ferroelectric orthorhombic hafnium(IV) oxide, Al(Hf)-Ta(Hf), charge -1, spin 1/2, about C1 symmetry, nucleus: O with 1 Ta at 2.04 Å and 2 Hf at 2.10 to 2.15 Å, 2.04 Å from the atom with the most spin | PBEsol on HSE06 geometries (remark: the electron may be partly the host's own) | isotropic part of the ¹⁷O hyperfine tensor 4.45 MHz | anisotropic ¹⁷O hyperfine coupling constant b (A∥ = a + 2b) -3.43 MHz | ¹⁷O nuclear quadrupole coupling e²Qq/h 2.33 MHz | net spin within the atom's Voronoi cell 0.045 electrons